1. gas-phase dissociative electron attachment e⁻ + Si(NEt2) → Si⁻ + NEt2: ωB97M-V//ωB97X-D3(BJ) (remark: not checked against measurements) thermochemical threshold energy at 0 K 2.60 eV
2. adsorbate-free In2O3(111) in the bixbyite structure, surface In atom (bonded to 4 O, and to Cl of the adsorbate; 0.8 Å below the adsorbate-free surface's top heavy atom) beside the adsorbed product of the step HfCl4 → HfCl3* + Cl*, coverage 0.56 per nm²: r2SCAN ΔSCF on r2SCAN+rVV10 geometries (remark: its lab check passed, but had no case like this; its calibration, in a metal, may not carry over; the product may have lower forms) core-level In 3d5/2 binding energy (from the vacuum level of the adsorbate-free surface, calibrated to one measured line) 449.74 eV
3. non-crystalline SiC hydrogenated to 42 at.% H (cell formula Si40C44H60), reaction Si-CH3 + HCl → Si-Cl + CH4 of one molecule with one Si-CH3 bond, lowest found in a search over such bonds: r2SCAN+rVV10 (remark: this method missed its lab check on reaction energies; the glass is a bond-switching model) reaction energy (from the free gas and the empty glass, with the by-product removed to the gas, negative if favourable) -1.36 eV
4. hydroxylated α-cristobalite SiO2(101) (single silanols, 4.9 OH/nm²), band of the rock of CH3 bonded to N (the 2nd highest in wavenumber of 3 such; one mode per cell) at the reacting site after the step O-Hf(C5H5)(NMe2)2* → O-HfH(C5H5)(NMe2)* + MeN=CH2 (earlier: HfCp(NMe2)3 binds at O-H and loses NMe2 as HNMe2), 1.6 nm² cell: r2SCAN+rVV10 (remark: not checked against measurements; the product may have lower forms) infrared intensity (per cell, field normal to the surface) 0.2 km/mol
5. TiAl (space group P4/mmm), cleavage on the (111) plane, L10 structure, cut between atomic planes 2.31 Å apart, with Ti and Al outermost on both sides: RPBE on rescaled r2SCAN geometries (remark: not checked against measurements; may be of another magnetic state) relaxed work of separation (both faces together, in the 1×1 cell) 3.10 J/m², rigid work of separation (both faces together, unrelaxed) 3.19 J/m², peak traction (in rigid separation, estimated at r2SCAN's peak opening) 21.3 GPa
6. clean m-ZrO2(-111), reaction Zr* + HCOOH(g) → Zr(HCOO)* + H* (on O) at a top Zr atom (originally bonded to 6 O), 1.33 nm² cell: ωB97M-V//r2SCAN+rVV10 (remark: not checked against measurements) reaction energy of the ligand's uptake -2.87 eV
7. gaseous TiF(NMe2), name: (dimethylamido)fluorotitanium: binary-encounter-Bethe (BEB) theory on Hartree-Fock orbitals with an ωB97M-V threshold (remark: not checked against measurements; Hartree-Fock's electronic state may differ from DFT's) total electron-impact ionization cross section at 8 eV 0.188 Å², total electron-impact ionization cross section at 10 eV 0.532 Å², total electron-impact ionization cross section at 12 eV 1.03 Å², total electron-impact ionization cross section at 15 eV 1.93 Å², total electron-impact ionization cross section at 20 eV 4.22 Å², total electron-impact ionization cross section at 30 eV 7.85 Å²
8. reaction Ni(acac)* → Ni* + acac* on Ni/Si-terminated NiSi(111), acac: acetylacetonate: harmonic transition-state theory on RPBE//rev-vdW-DF2 (remark: the barrier may be far too high, as the path may not begin at the reactant's lowest pose) log10 of the forward rate constant in s⁻¹ (200 °C) 7.1, log10 of the forward rate constant in s⁻¹ (300 °C) 8.3, log10 of the forward rate constant in s⁻¹ (400 °C) 9.1, log10 of the backward rate constant in s⁻¹ (300 °C, per site at unit coverages) 6.9
9. the gas-phase reaction Rh(MeCp)(chd) → Rh(MeCp) + chd, chd: 1,3-cyclohexadiene: ωB97M(2)//PBE0-D3(BJ) (remark: not checked against measurements) bond dissociation enthalpy at 298 K 377.6 kJ/mol
10. In-doped wurtzite AlN with In on 33.3% of cation sites, stress-free, one quasi-random Al32In16N48 cell, single domain: r2SCAN+rVV10 (remark: not checked against measurements) elastic constant C11 328 GPa, elastic constant C12 130 GPa, elastic constant C13 105 GPa, elastic constant C33 333 GPa, elastic constant C44 89 GPa
11. the reactant complex of the gas-phase reaction MoH2Cp2 + Si(OH)(NH2)3 → MoH(OSi(NH2)3)Cp2 + H2, singlet; second reactant: a molecular model of a silanol on nitride; surface modeled: silicon nitride: PW6B95-D3(BJ)//ωB97X-D3(BJ) (remark: not checked against measurements) enthalpy at 298 K relative to the separated reactants -35.6 kJ/mol
12. one Sc atom on free-standing graphene with a trivacancy: RPBE on r2SCAN+rVV10 geometries (remark: not checked against measurements; leaving the opening costs more) barrier to pass through the sheet from where it lands 0.17 eV
13. Rh grown pseudomorphically on V(110), 2 monolayers: r2SCAN+rVV10 (remark: the slab's magnetism may be an artefact) work function 5.34 eV, shortest distance from the first layer to substrate V 2.52 Å, Bader charge per atom of the first layer -0.39 e, magnitude of the top layer's Hirshfeld spin moment per atom 0.89 μB, top layer's d-band centre relative to the Fermi level -1.88 eV
14. pristine C54-TiSi2(001), tricarbonyl(trimethylenemethane)ruthenium adsorbed, 1.57 nm² cell: r2SCAN+rVV10 (remark: not checked against measurements; the slab has a lower form) molecular adsorption energy (negative if bound) -2.98 eV
15. Zn(acac)2 adsorbed on the clean Cu(111) surface, coverage 0.67 per nm², intact: r2SCAN+rVV10 (remark: this method missed its lab check) adsorption energy (negative if bound) -1.85 eV
16. fragmentation of an isolated InF2(NH2) molecule into InF2⁻ and NH2 upon electron attachment: ωB97M-V//ωB97X-D3(BJ) (remark: not checked against measurements) thermochemical threshold energy at 0 K -0.26 eV
17. amorphous Ga-Zn oxide (Ga:Zn = 5:1), O atom (bonded to 3 Ga; to 3 Ga and 1 Zn without the defect; 2.51 Å from the defect) at an O vacancy holding one H (charge -1; as H on metal; the missing O was bonded to 3 Ga; nearest metals Ga at 1.3 Å, Ga at 2.0 Å, Ga at 2.4 Å, Ga at 3.0 Å and Ga at 3.5 Å): HSE06 on r2SCAN geometries (remark: such values missed their lab check; a learned potential made the glass; metals trap two of the electrons, and in HSE06 such forms are almost never as stable as charge +1) quadrupole coupling C_Q of ¹⁷O 5.30 MHz
18. the gas-phase dissociative electron attachment e⁻ + SiF2 → SiF⁻ + F: B2GP-PLYP-D3(BJ)//ωB97X-D3(BJ) (remark: not checked against measurements) thermochemical threshold energy at 0 K 5.78 eV
19. elementary step CH3CCH2* + * → CH3CCH* + H* on θ-CuAl2(001) with Al termination: rev-vdW-DF2 (remark: this method missed its lab check) activation barrier from the adsorbed reactant 1.13 eV
20. gas-phase reaction [GaCl2Br]2 → 2 GaCl2Br: a collision-limit estimate on PBE0-D3(BJ) (remark: not checked against measurements) log10 of an upper bound on the high-pressure rate constant in s⁻¹ (200 °C) 8.7, log10 of an upper bound on the high-pressure rate constant in s⁻¹ (300 °C) 10.5, log10 of an upper bound on the high-pressure rate constant in s⁻¹ (400 °C) 11.8
21. wurtzite AlN with B on 12.5% of the cation sites and Gd on 12.5% of the cation sites, stress-free, one quasi-random Al36B6Gd6N48 cell, single domain: r2SCAN+rVV10 (remark: not checked against measurements) elastic constant C11 288 GPa, elastic constant C12 126 GPa, elastic constant C13 121 GPa, elastic constant C33 289 GPa, elastic constant C44 84 GPa
22. amorphous InGaZnO4 of low density (5.53 g/cm³), Ga atom (bonded to 5 O at 1.85 to 2.26 Å), defect-free, quenched sample 8: LAK on r2SCAN geometries (remark: such values missed their lab check; a learned potential made the glass) quadrupole coupling C_Q of ⁷¹Ga 25.6 MHz
23. clean (100) surface of TiN, reaction MoF6 → MoF5* + F* (dissociative adsorption), 1.16 nm² cell: rev-vdW-DF2//r2SCAN+rVV10 (remark: not checked against measurements; its electronic state is in doubt) adsorption energy before reaction (negative if bound) -3.97 eV
24. the gas-phase dissociation HfF3(OH) → HfF2(OH) + F: CCSD(T)//ωB97X-D3(BJ) (remark: not checked against measurements) bond dissociation energy at 0 K 6.95 eV
25. CaMgSi2O6 glass, reaction Mg-O + H2O → Mg-OH + H-O of one molecule with one Mg-O bond, lowest found in a search over such bonds: PBE0-D3(BJ) on r2SCAN+rVV10 geometries (remark: the same calculation in r2SCAN+rVV10 missed its lab check on reaction energies; a learned potential made the glass; the search is unsure in glasses with a metal; the attacked bond doesn't fully break; includes a lasting rearrangement of the glass) reaction energy (from the free gas and the empty glass, negative if favourable) -1.12 eV
26. otherwise clean silicon (001)-(2×1) surface, reaction AsH2* → AsH* + H* (decomposition of an adsorbed fragment; the group's H moves to a surface Si atom that is bonded to its site, and its As atom bonds to a surface Si atom that is bonded to its site) at neighbouring atoms of two dimers in one row (Si-AsH2 and Si-H), 2.36 nm² cell: rev-vdW-DF2//r2SCAN+rVV10 (remark: not checked against measurements; the reference surface isn't in its lowest form) reaction energy (to the product, at the best site found) -1.38 eV
27. gaseous GeMe3Cl, name: chlorotrimethylgermane: ωB97M-V//ωB97X-D3(BJ) (remark: not checked against measurements) vertical ionization energy 10.29 eV, adiabatic ionization energy 9.53 eV
28. isolated neutral Al–Fe atom pair, lowest electronic state found, head-on collision, by centre-of-mass energy: scalar-relativistic MP2 (remark: not checked against measurements; less sure, as one determinant describes the pair poorly; far from CCSD(T), as second order isn't enough) distance of closest approach (at 10 eV) 1.344 Å
29. substitutional NH2 on the Se site in a freestanding 2H-MoSe2 monolayer: HSE06 (remark: not checked against measurements) formation energy when neutral (from N2 gas, H2 gas and solid Se) 1.34 eV
30. isolated neutral Fe–La atom pair, lowest electronic state found, positive if the La end is positive: scalar-relativistic r2SCAN dipole moment (1.3 Å apart) 3.76 D, dipole moment (1.4 Å apart) 3.99 D, dipole moment (1.5 Å apart) 4.08 D, dipole moment (1.6 Å apart) 4.11 D, dipole moment (1.8 Å apart) 4.14 D, dipole moment (2 Å apart) 3.19 D
31. surface decomposition of CH3CH2CH3* to CH3CH2CH2* + H* on the Si termination of tetragonal-phase WSi2(112): harmonic transition-state theory on r2SCAN+rVV10//rev-vdW-DF2 (remark: the same calculation in rev-vdW-DF2 missed its lab check on barriers) log10 of the forward rate constant in s⁻¹ (200 °C) -0.9, log10 of the forward rate constant in s⁻¹ (300 °C) 1.2, log10 of the forward rate constant in s⁻¹ (400 °C) 2.8, log10 of the backward rate constant in s⁻¹ (300 °C, per site at unit coverages) -7.0, log10 of the reaction probability per collision from the gas (300 °C) -11.1
32. TiCl4 on hydroxylated β-Ga2O3(010) (5.8 terminal and 5.8 bridging OH per nm²), coverage 0.73 per nm², intact: RPA@PBEsol//r2SCAN+rVV10 (remark: not checked against measurements) adsorption energy (negative if bound) -1.54 eV